Compound; Space group; Theory; Result
La3Pd3Te4; I-43d; r2SCAN+rVV10; "interband part of Im ε(ω) at a photon energy of 0.5 eV 10; interband part of Im ε(ω) at a photon energy of 0.75 eV 8.5; interband part of Im ε(ω) at a photon energy of 1 eV 6.0; interband part of Im ε(ω) at a photon energy of 1.25 eV 2.9; interband part of Im ε(ω) at a photon energy of 1.5 eV 2.5; interband part of Im ε(ω) at a photon energy of 2 eV 15"
Mn2NiRhN; P4/mmm; r²SCAN; "interband part of Im ε(ω) at a photon energy of 0.5 eV 68; interband part of Im ε(ω) at a photon energy of 0.75 eV 48; interband part of Im ε(ω) at a photon energy of 1 eV 37; interband part of Im ε(ω) at a photon energy of 1.25 eV 29; interband part of Im ε(ω) at a photon energy of 1.5 eV 28; interband part of Im ε(ω) at a photon energy of 2 eV 22"
Ta3Nb2Au2; P-1; r²SCAN; "interband part of Im ε(ω) at a photon energy of 3 eV 16; interband part of Im ε(ω) at a photon energy of 5 eV 11"
La2Ag3Zn4Ga; P-4m2; r²SCAN; "interband part of Im ε(ω) at a photon energy of 3 eV 7.5; interband part of Im ε(ω) at a photon energy of 5 eV 6.1"
YMg3Ag2; P6/mmm; r²SCAN; "interband part of Im ε(ω) at a photon energy of 0.5 eV 142; interband part of Im ε(ω) at a photon energy of 0.75 eV 48; interband part of Im ε(ω) at a photon energy of 1 eV 29; interband part of Im ε(ω) at a photon energy of 1.25 eV 18; interband part of Im ε(ω) at a photon energy of 1.5 eV 14; interband part of Im ε(ω) at a photon energy of 2 eV 13"
ScMn2Ge2; I4/mmm; r²SCAN; "interband part of Im ε(ω) at a photon energy of 0.5 eV 44; interband part of Im ε(ω) at a photon energy of 0.75 eV 30; interband part of Im ε(ω) at a photon energy of 1 eV 25; interband part of Im ε(ω) at a photon energy of 1.25 eV 24; interband part of Im ε(ω) at a photon energy of 1.5 eV 23; interband part of Im ε(ω) at a photon energy of 2 eV 17"
Cr3GeC2; P63/mmc; r²SCAN; "interband part of Im ε(ω) at a photon energy of 3 eV 14; interband part of Im ε(ω) at a photon energy of 5 eV 11"
Ba4Mg3Zn; P4/mmm; r²SCAN; "interband part of Im ε(ω) at a photon energy of 3 eV 6.7; interband part of Im ε(ω) at a photon energy of 5 eV 2.1"
HfPdCuZn; F-43m; r²SCAN; "interband part of Im ε(ω) at a photon energy of 0.5 eV 84; interband part of Im ε(ω) at a photon energy of 0.75 eV 57; interband part of Im ε(ω) at a photon energy of 1 eV 33; interband part of Im ε(ω) at a photon energy of 1.25 eV 20; interband part of Im ε(ω) at a photon energy of 1.5 eV 13; interband part of Im ε(ω) at a photon energy of 2 eV 7.1"
Rh2Zn6Ga; C2/m; r²SCAN; "interband part of Im ε(ω) at a photon energy of 3 eV 14; interband part of Im ε(ω) at a photon energy of 5 eV 9.4"
Sr2MgAg3Sb4; P-4m2; r2SCAN+rVV10; "interband part of Im ε(ω) at a photon energy of 0.5 eV 1.9; interband part of Im ε(ω) at a photon energy of 0.75 eV 2.9; interband part of Im ε(ω) at a photon energy of 1 eV 3.3; interband part of Im ε(ω) at a photon energy of 1.25 eV 3.1; interband part of Im ε(ω) at a photon energy of 1.5 eV 3.9; interband part of Im ε(ω) at a photon energy of 2 eV 7.9"
CaRhBi2; P4/nmm; r2SCAN+rVV10; "interband part of Im ε(ω) at a photon energy of 3 eV 7.3; interband part of Im ε(ω) at a photon energy of 5 eV 7.0"
AuZn2; Pnma; r²SCAN; "interband part of Im ε(ω) at a photon energy of 3 eV 15; interband part of Im ε(ω) at a photon energy of 5 eV 3.8"
Ca3Ag6In5; Immm; r²SCAN; "interband part of Im ε(ω) at a photon energy of 0.5 eV 101; interband part of Im ε(ω) at a photon energy of 0.75 eV 59; interband part of Im ε(ω) at a photon energy of 1 eV 38; interband part of Im ε(ω) at a photon energy of 1.25 eV 29; interband part of Im ε(ω) at a photon energy of 1.5 eV 19; interband part of Im ε(ω) at a photon energy of 2 eV 15"
Ba2RhCu; P63/mmc; r2SCAN+rVV10; "interband part of Im ε(ω) at a photon energy of 0.5 eV 49; interband part of Im ε(ω) at a photon energy of 0.75 eV 34; interband part of Im ε(ω) at a photon energy of 1 eV 22; interband part of Im ε(ω) at a photon energy of 1.25 eV 11; interband part of Im ε(ω) at a photon energy of 1.5 eV 12; interband part of Im ε(ω) at a photon energy of 2 eV 12"
PdPtSb4; P21/c; r²SCAN; "interband part of Im ε(ω) at a photon energy of 0.5 eV 13; interband part of Im ε(ω) at a photon energy of 0.75 eV 28; interband part of Im ε(ω) at a photon energy of 1 eV 23; interband part of Im ε(ω) at a photon energy of 1.25 eV 27; interband part of Im ε(ω) at a photon energy of 1.5 eV 36; interband part of Im ε(ω) at a photon energy of 2 eV 38"